am-InGaZnO4, Ga atom (bonded to 4 O; 1.62 Å from the defect) at an O vacancy (charge +2; the missing O was bonded to 2 Ga and 1 Zn; nearest metals Ga at 1.6 Å, Zn at 1.9 Å, Zn at 2.5 Å, Ga at 2.8 Å and Zn at 3.1 Å) by LAK on r²SCAN geometries (remark: such values missed their lab check; a learned potential made the glass; includes a lasting rearrangement of the glass) => ⁷¹Ga NMR quadrupolar coupling parameter C_Q -15.2 MHz
brookite cell of 8 TiO2 units with hafnium on 6 of its titanium sites, one quasi-random cell, stress-free, space group Pc by HSE06 on r²SCAN+rVV10 geometries (remark: not checked against measurements; the brookite cell's phonons weren't tested) => calculated VBM–CBM gap 4.75 eV
Os⁺ + H⁻ ion-pair channel in gas-phase electron–OsH collisions by ωB97M-V//ωB97X-D3(BJ) (remark: not checked against measurements) => thermochemical threshold at 0 K 10.36 eV
reaction H2O* + Cl* → HCl* + OH* on the Al/Sc-terminated Al3Sc(111) surface by r²SCAN+rVV10//rev-vdW-DF2 (remark: the same calculation in rev-vdW-DF2 missed its lab check) => activation energy E_a (reference: reactants adsorbed separately) 0.91 eV
gaseous Ti(OtBu)2, name: bis(tert-butoxo)titanium by PBE0-D3(BJ)//ωB97X-D3(BJ) (remark: not checked against measurements) => ionization energy without geometry relaxation 6.32 eV, first adiabatic ionization energy 6.06 eV, vertical electron affinity 0.37 eV, adiabatic electron affinity (AEA) 0.44 eV, first VDE of the corresponding monoanion 0.45 eV
a parallel bilayer of boron phosphide on MoS2 in AbA Bc stacking, sites lettered from the bottom, anions in capitals, strained to a common lattice by rev-vdW-DF2 in Quantum ESPRESSO on VASP's geometries (remark: not checked against measurements) => change in electrostatic potential from the bottom vacuum to the top vacuum 246.6 mV
Y-doped wurtzite AlN with Y on 16.7% of cation sites, filling adjacent (0001) planes one after another, no external stress, supercell composition Al40Y8N48 by HSE (remark: the same calculation in r2SCAN+rVV10 missed its lab check) => high-frequency dielectric constant perpendicular to the c axis 4.71, ε_zz^∞ (z ∥ c) 4.62
elementary step AlH3Cl* → AlH3* + Cl* at the Al/Co-terminated (110) surface of CoAl by RPBE//rev-vdW-DF2 (remark: this method puts whole depositions too far uphill) => ΔE_r (each adsorbed species calculated separately) -0.02 eV
α-silicon nitride (space group P31c, trigonal), Ta at an interstitial site by r²SCAN with HSE06 band edges (remark: a lower state may be missing; spin-orbit coupling matters here, and is left out; less sure for a partly filled d or f shell; an unsure finite-size correction; the host's gap may be too narrow) => (3+/2+) triple donor level above the valence band 2.18 eV, (3+/2+) triple donor level below the conduction band 3.95 eV
tetragonal dimolybdenum nitride (Mo2N) (space group I41/amd, tetragonal), vacancy-mediated Ti diffusion, on the Mo sublattice, in a pair with one Mo vacancy by r²SCAN (remark: this method missed its lab check; the host's order may not be its lowest; the perfect host can distort, which makes this less sure; may not be converged with the cell's size; a lower path may be missing) => activation energy of diffusion at a fixed vacancy concentration 2.97 eV
the reaction CH4* → CH3* + H* on Si-terminated tetragonal WSi2(112) by harmonic transition-state theory on r²SCAN+rVV10//rev-vdW-DF2 (remark: the same calculation in rev-vdW-DF2 missed its lab check on barriers) => log10 of the forward rate constant in s⁻¹ at 200 °C -3.4, log10 of the forward rate constant in s⁻¹ at 300 °C -1.1, log10 of the forward rate constant in s⁻¹ at 400 °C 0.6, common logarithm of the rate constant of the back reaction in s⁻¹ per site, at 300 °C and unit coverages -8.1, base-10 logarithm of the reactive sticking coefficient at 300 °C -12.3
clean (100)-oriented TiN surface, reaction [C4H10O3P]* + Ru(PhEt)(Et-chd) → [C4H10O3P]Ru(PhEt)* + Et-chd (Ru(PhEt)(Et-chd) = (1-ethyl-1,4-cyclohexadiene)(ethylbenzene)ruthenium) at a full inhibitor layer of butylphosphonic acid (bound by BuPO3H2 → PC4H10O3* + ½ H2; 5.6 per nm²), less one molecule per cell,, 1.78 nm² surface unit cell by r²SCAN+rVV10 (remark: not checked against measurements; from a constrained structure, not a true saddle; its electronic state is in doubt) => E_a from the adsorbed state 5.84 eV
clean Si(001)-2×1 treated in a periodic cell of four dimers, reaction Si2H6(g) → SiH3* + SiH3* (dissociative adsorption; the two halves go to facing atoms of two dimer rows) at whichever two nearby dimer atoms give the lowest path (bare Si and bare Si), surface cell area 1.18 nm² by r²SCAN+rVV10 (remark: a state with two lone dangling bonds may have a lower, spin-polarized form; its electronic state is in doubt) => zero-point correction to ΔE_rxn, from the separated reactants to the product 0.06 eV
hexagonal indium nitride (InN) (space group P63mc, hexagonal), Te substituting for N at the I2 intrinsic stacking fault on (0001), defect charge of +1 by PBEsol on r²SCAN geometries (remark: not checked against measurements) => dopant segregation energy at the site closest to the fault plane, taken from the side of the polar fault with the lower dopant energy, negative values meaning segregation is favored -0.057 eV
hexagonal molybdenum phosphide (MoP) (space group P-6m2, hexagonal), freestanding 4.93 nm thick membrane with (0001) surface orientation, made, 31-atomic-layer slab, Mo termination on both surfaces, 300 K, current ∥ [11-20] by r²SCAN (remark: not checked against measurements) => G_ball/W (ΔE_F = -0.2 eV) 35.7 G₀/nm, G_ball/W (ΔE_F = -0.1 eV) 36.9 G₀/nm, G_ball/W (ΔE_F = +0.1 eV) 34.7 G₀/nm, G_ball/W (ΔE_F = +0.2 eV) 34.3 G₀/nm
loss of one H atom from adsorbed SiH2I to the surface, forming SiHI* and H*, on Si-terminated Mo5Si3(110) by rev-vdW-DF2 (remark: not checked against measurements) => ΔE_r (each adsorbed species calculated separately) -0.10 eV
superlattice of alternating rutile TiO2 and ZrO2 layers in the (101) orientation, P21/c symmetry, alternating blocks of 2 and 1 cation planes, mechanically free by r²SCAN+rVV10 (remark: not checked against measurements; the rutile cell can't hold a distortion that may lower it) => fractional contribution of oxygen to the valence band edge 0.98, Ti character of the CBM 0.92, O character of the CBM 0.05
zinc-blende aluminum phosphide (space group F-43m, cubic), Co-on-Al substitution by r²SCAN => unpaired electron count at charge +1 1, unpaired electron count at charge 0 2, unpaired electron count at charge -1 3, on-site magnetic moment of Co in the +1 charge state, integrated over the PAW sphere 1.07 μB, on-site magnetic moment of Co in the 0 charge state, integrated over the PAW sphere 1.80 μB, on-site magnetic moment of Co in the -1 charge state, integrated over the PAW sphere 2.21 μB
amorphous multicomponent oxide with In, Ga and Zn cations in a mole ratio of 1:1:2, O atom (bonded to 1 In, 1 Ga and 1 Zn; to 2 In, 1 Ga and 1 Zn without the defect; 2.63 Å from the defect) at an O vacancy holding one H (charge -1; as H on metal; the missing O was bonded to 1 In, 1 Ga and 2 Zn; nearest metals In at 1.7 Å, In at 2.1 Å, Zn at 2.2 Å, Ga at 2.7 Å and Zn at 3.2 Å) by r²SCAN (remark: such values missed their lab check; a learned potential made the glass; metals trap two of the electrons, and in HSE06 such forms are almost never as stable as charge +1; includes a lasting rearrangement of the glass; the sign means little, as η is near 1) => C_Q(¹⁷O) 3.44 MHz, asymmetry η_Q of the quadrupole coupling tensor 0.91
amorphous multicomponent oxide with In, Ga and Zn cations in a mole ratio of 5:1:6, In atom (with a share of the trapped electrons; neighbours O at 2.18, 2.19 and 2.21 Å; nearest metal Zn at 2.62 Å; 5.62 Å from the defect) at interstitial H (charge -1; as a hydroxyl; nearest metals Zn at 2.3 Å, Zn at 2.3 Å, Zn at 2.5 Å, In at 2.6 Å and Ga at 2.7 Å) by r²SCAN (remark: such values missed their lab check, which had only other elements; a learned potential made the glass; it may ionize in a larger cell; metals trap two of the electrons, and in HSE06 such forms are almost never as stable as charge +1; includes a lasting rearrangement of the glass) => nuclear quadrupole interaction constant C_Q(¹¹⁵In) 313 MHz, asymmetry η_Q of the quadrupole coupling tensor 0.56
antipolar orthorhombic (Pbca) Hf0.5Zr0.5O2 with Ti on 6.25% of the cation sites, clamped to the polar phase's (001) plane at -2% biaxial strain, in its own lowest orientation, one quasi-random Hf15Zr15Ti2O64 cell by HSE06 on r²SCAN+rVV10 geometries (remark: not checked against measurements) => calculated VBM–CBM gap (counting any defect levels) 4.66 eV
rutile-phase TiO2 doped substitutionally with 1 Al in place of Ti and interstitially with 1 H per 8 formula units, (110) film commensurately strained to a RuO2 substrate, minimum-energy configuration among those examined, P1, ideal rutile axes ordered a ≤ b by GGA-PBEsol (remark: not checked against measurements; undoped rutile TiO2 comes out much too soft; includes local shifts around the defects) => average polar displacement of Ti along a 0.016 Å, mean polar displacement Δ_Ti along b 0.024 Å, average c-axis polar displacement of titanium atoms 0.141 Å
amorphous In-Zn oxide (In:Zn = 1:1), O atom (neighbours In at 2.05 Å (which has 5 O), In at 2.05 Å (5 O), In at 2.08 Å (6 O)), defect-free, quenched sample 2, 1 eV broadening, energy scale calibrated to ZnO's measured peak by r²SCAN with a full core hole (remark: such values missed their lab check; a learned potential made the glass) => rising-edge energy at 0.25 Mb in the O K-edge absorption spectrum 531.66 eV, intensity-weighted mean energy of the O K-edge absorption (528–548 eV) 538.47 eV, location of the 1st of 3 maxima in the O K-edge absorption cross-section 535.0 eV, energy of the 2nd of 3 maxima in the oxygen K-edge X-ray absorption spectrum 538.5 eV, O K-edge XAS peak energy E_peak (3rd of 3) 545.5 eV
the gas-phase dissociative electron attachment e⁻ + CrF4 → CrF3 + F⁻ by B2GP-PLYP-D3(BJ)//ωB97X-D3(BJ) (remark: not checked against measurements) => thermochemical threshold at 0 K 0.43 eV